Simulation summary

LAK on r2SCAN geometries run on a-InGaZnO (In:Ga:Zn = 1:1:4), O atom (neighbours Zn at 1.91 Å (which has 4 O), Zn at 1.96 Å (4 O), In at 2.03 Å (2 O); 3.4 Å from the defect) at an O vacancy holding one H (charge 0; as H on metal; the missing O was bonded to 1 In and 2 Zn; nearest metals Zn at 1.8 Å, Zn at 1.9 Å, In at 2.5 Å, Zn at 2.8 Å and In at 3.0 Å) (remark: not checked against measurements; a learned potential made the glass; this form is never the stable one in HSE06) finished: ¹⁷O Fermi contact term = -41.7 MHz, principal ¹⁷O hyperfine coupling constant of smallest magnitude = -23.4 MHz, intermediate-magnitude ¹⁷O A-tensor principal component = -23.6 MHz, largest-magnitude ¹⁷O A-tensor principal component = -78.2 MHz
LAK on r2SCAN geometries run on am-InGaZnO₄, O atom (neighbours Ga at 1.96 Å (which has 3 O), Ga at 2.04 Å (5 O), In at 2.16 Å (5 O), Zn at 2.32 Å (5 O), Zn at 2.47 Å (4 O); 2.73 Å from the defect) at an O vacancy holding one H (charge 0; as H on metal; the missing O was bonded to 3 In and 1 Zn; nearest metals Zn at 1.8 Å, In at 2.2 Å, In at 2.4 Å, In at 2.6 Å and Zn at 3.0 Å) (remark: not checked against measurements; a learned potential made the glass; it may ionize in a larger cell; this form is never the stable one in HSE06) finished: ¹⁷O Fermi contact term = -88.0 MHz, principal ¹⁷O hyperfine coupling constant of smallest magnitude = -79.0 MHz, intermediate-magnitude ¹⁷O A-tensor principal component = -79.0 MHz, largest-magnitude ¹⁷O A-tensor principal component = -107 MHz
LAK on r2SCAN geometries run on a-InGaZnO (In:Ga:Zn = 2:1:1), O atom (neighbours Zn at 1.93 Å (which has 3 O), In at 2.07 Å (4 O), In at 2.14 Å (6 O); 2.59 Å from the defect) at an O vacancy with one H 2.0 Å away (charge 0; as H on metal; the missing O was bonded to 1 In, 1 Ga and 1 Zn; the metals nearest to the vacant site are Ga at 1.7 Å, In at 2.3 Å, Zn at 2.6 Å, Zn at 2.9 Å and Ga at 3.4 Å) (remark: not checked against measurements; a learned potential made the glass; this form is never the stable one in HSE06) finished: ¹⁷O Fermi contact term = -23.3 MHz, principal ¹⁷O hyperfine coupling constant of smallest magnitude = -12.1 MHz, intermediate-magnitude ¹⁷O A-tensor principal component = -12.7 MHz, largest-magnitude ¹⁷O A-tensor principal component = -45.1 MHz
LAK on r2SCAN geometries run on amorphous In-Ga-Zn oxide (In:Ga:Zn = 1:3:6), O atom (neighbours Zn at 2.00 Å (which has 4 O), Zn at 2.04 Å (5 O), In at 2.28 Å (5 O), Zn at 2.37 Å (4 O), In at 2.53 Å (5 O); 2.25 Å from the defect) at an O vacancy with one H 2.8 Å away (charge 0; as H on metal; the missing O was bonded to 2 In, 1 Ga and 1 Zn; the metals nearest to the vacant site are In at 1.2 Å, Zn at 1.9 Å, Ga at 2.5 Å, In at 3.2 Å and Zn at 3.4 Å) (remark: not checked against measurements; a learned potential made the glass; it may ionize in a larger cell; this form is never the stable one in HSE06) finished: ¹⁷O Fermi contact term = -126 MHz, principal ¹⁷O hyperfine coupling constant of smallest magnitude = -114 MHz, intermediate-magnitude ¹⁷O A-tensor principal component = -114 MHz, largest-magnitude ¹⁷O A-tensor principal component = -151 MHz
r²SCAN run on non-crystalline Ga-Zn oxide of metal composition Ga:Zn = 5:1, O atom (neighbours Ga at 1.88 Å (which has 5 O), Ga at 1.91 Å (3 O), Ga at 1.99 Å (6 O); 3.51 Å from the defect) at an O vacancy holding one H (charge 0; as H on metal; the missing O was bonded to 3 Ga; nearest metals Ga at 2.0 Å, Ga at 2.0 Å, Ga at 2.1 Å, Ga at 3.2 Å and Ga at 3.4 Å) (remark: not checked against measurements; a learned potential made the glass; it may ionize in a larger cell; this form is never the stable one in HSE06) finished: ¹⁷O Fermi contact term = -108 MHz, principal ¹⁷O hyperfine coupling constant of smallest magnitude = -99.0 MHz, intermediate-magnitude ¹⁷O A-tensor principal component = -100 MHz, largest-magnitude ¹⁷O A-tensor principal component = -125 MHz
LAK on r2SCAN geometries run on a-InGaZnO (In:Ga:Zn = 1:4:1), O atom (neighbours Ga at 1.91 Å (which has 3 O), In at 2.10 Å (5 O), In at 2.14 Å (6 O); 2.6 Å from the defect) at an O vacancy with one H 2.2 Å away (charge 0; as H on metal; the missing O was bonded to 3 Ga; the metals nearest to the vacant site are Ga at 1.6 Å, Ga at 1.7 Å, Ga at 2.4 Å, Ga at 3.7 Å and Ga at 3.7 Å) (remark: not checked against measurements; a learned potential made the glass; this form is never the stable one in HSE06) finished: ¹⁷O Fermi contact term = -0.1 MHz, principal ¹⁷O hyperfine coupling constant of smallest magnitude = 3.6 MHz, intermediate-magnitude ¹⁷O A-tensor principal component = 5.0 MHz, largest-magnitude ¹⁷O A-tensor principal component = -8.8 MHz